Simulation summary

With DFT-PBE, we obtain for HfTiVN3 (No. 156) (+1.6% (11-20) biaxial strain) (remark: doubtful) a cell length a of 3.104 Å, a lattice parameter c of 7.493 Å, a crystal density of 8.598 g/cm³, an average nearest-neighbor distance ⟨dNN⟩ of 2.145 Å, a shortest V–X distance (X in the first shell) of 2.110 Å and a longest center-to-vertex distance in the V coordination polyhedron of 2.177 Å.

Calculations on Ta2Mo4CN5 (P3m1) with DFT-PBE yield a cell length a of 2.897 Å, a lattice parameter c of 17.27 Å, a crystal density of 10.95 g/cm³, an average nearest-neighbor distance ⟨dNN⟩ of 2.192 Å, a shortest Ta–X distance (X in the first shell) of 2.211 Å and a longest center-to-vertex distance in the Ta coordination polyhedron of 2.239 Å.

Calculations on TaWTe8 (P422) with DFT-PBE yield a cell length a of 6.640 Å, a lattice parameter c of 6.882 Å, a crystal density of 7.582 g/cm³ and an average nearest-neighbor distance ⟨dNN⟩ of 2.854 Å.

Calculations on Rb4Mn3CuF12 (No. 38) with PBE+U yield a cell length a of 4.282 Å, a b of 8.542 Å and a lattice parameter c of 17.01 Å.

With DFT-PBEsol, we obtain for a two-dimensional crystal of WVSe2Te2 (uniaxial ε = +1.5% along the shortest lattice translation) a cell length a of 3.285 Å, a b of 6.079 Å, an average nearest-neighbor distance ⟨dNN⟩ of 2.571 Å, a z_max − z_min of the atomic positions of 3.888 Å, a shortest W–X distance (X in the first shell) of 2.495 Å and a longest center-to-vertex distance in the W coordination polyhedron of 2.793 Å.

With DFT (LDA), we obtain for Ba3ZrHf2O9 (No. 123) (-1.5% [001] uniaxial strain) a cell length a of 4.140 Å, a lattice parameter c of 12.20 Å, a crystal density of 7.974 g/cm³, an average nearest-neighbor distance ⟨dNN⟩ of 2.219 Å, a shortest O–X distance (X in the first shell) of 2.024 Å and a longest center-to-vertex distance in the O coordination polyhedron of 2.070 Å.

Calculations on PrAu2Al2 (No. 129) (-0.75% (110) biaxial strain) with DFT-PBEsol yield a cell length a of 4.370 Å, a lattice parameter c of 10.30 Å, a crystal density of 9.942 g/cm³, an average nearest-neighbor distance ⟨dNN⟩ of 2.673 Å, a shortest Au–X distance (X in the first shell) of 2.468 Å and a longest center-to-vertex distance in the Au coordination polyhedron of 2.565 Å.

With DFT-PBEsol, we obtain for ordered Si0.25Sn0.75Se2 (No. 65) (external pressure of 1 GPa) a cell length a of 10.36 Å, a b of 10.78 Å, a lattice parameter c of 5.324 Å, a crystal density of 5.675 g/cm³, an average nearest-neighbor distance ⟨dNN⟩ of 2.709 Å and an avg. NN distance at the Si site (8 neighbors) of 2.857 Å.

With DFT-PBE, we obtain for ordered Sr0.5Ca0.5CuSe2 (No. 123) a cell length a of 4.894 Å, a lattice parameter c of 8.165 Å, a crystal density of 4.846 g/cm³ and an average nearest-neighbor distance ⟨dNN⟩ of 2.640 Å.

Calculations on Ca3AsTaO7 (No. 107) with PBE+D3(BJ) yield a cell length a of 3.990 Å, a lattice parameter c of 20.60 Å, a crystal density of 4.941 g/cm³ and an average nearest-neighbor distance ⟨dNN⟩ of 2.047 Å.

Calculations on CoPt2NiSi4 (No. 6) (+1% (001) biaxial strain) with DFT-PBE yield a cell length a of 5.427 Å, a b of 3.462 Å, a lattice parameter c of 5.855 Å, a crystal density of 9.361 g/cm³, an average nearest-neighbor distance ⟨dNN⟩ of 2.331 Å and a shortest Co–X distance (X in the first shell) of 2.290 Å.

With DFT-PBEsol, we obtain for Ga3V3N8 (No. 174) (-2% (0001) biaxial strain) a cell length a of 7.975 Å, a lattice parameter c of 3.184 Å, a crystal density of 4.489 g/cm³, an average nearest-neighbor distance ⟨dNN⟩ of 1.779 Å, a shortest Ga–X distance (X in the first shell) of 1.818 Å and a longest center-to-vertex distance in the Ga coordination polyhedron of 1.964 Å.

Calculations on SrGd2Ta2O9 (No. 36) with PBE+U yield a cell length a of 25.22 Å, a b of 5.555 Å and a lattice parameter c of 5.638 Å.

Calculations on ordered WGe0.5Si1.5 (No. 8) (+2% [001] uniaxial strain) with DFT-r2SCAN yield a cell length a of 8.538 Å, a b of 3.226 Å, a lattice parameter c of 6.617 Å, a crystal density of 10.37 g/cm³, an average nearest-neighbor distance ⟨dNN⟩ of 2.596 Å and a shortest Si–X distance (X in the first shell) of 2.574 Å.

With DFT-PBEsol, we obtain for AlGe2TaO6 (No. 123) (external pressure of 5 GPa) a cell length a of 3.833 Å, a lattice parameter c of 7.591 Å, a crystal density of 6.688 g/cm³, an average nearest-neighbor distance ⟨dNN⟩ of 1.995 Å, a shortest O–X distance (X in the first shell) of 1.825 Å and a longest center-to-vertex distance in the O coordination polyhedron of 1.971 Å.

With DFT-PBEsol, we obtain for NbWGe2Si2 (No. 8) (-1% (001) biaxial strain) a cell length a of 8.700 Å, a b of 3.249 Å, a lattice parameter c of 6.603 Å, a crystal density of 9.156 g/cm³, an average nearest-neighbor distance ⟨dNN⟩ of 2.648 Å and a shortest Nb–X distance (X in the first shell) of 2.669 Å.